## amorphous InGaZnO4 cooled from the melt at 270 K/ps, In atom (bonded to 5 O; 3.40 Å from the defect) at interstitial H (charge -1; as a hydroxyl; nearest metals Zn at 2.6 Å, In at 2.6 Å, In at 2.7 Å, Ga at 3.0 Å and In at 3.4 Å)
r²SCAN results
remark: such values missed their lab check, which had only other elements; a learned potential made the glass; metals trap two of the electrons, and in HSE06 such forms are almost never as stable as charge +1
¹¹⁵In NQCC (C_Q): -272 MHz
EFG asymmetry parameter η: 0.59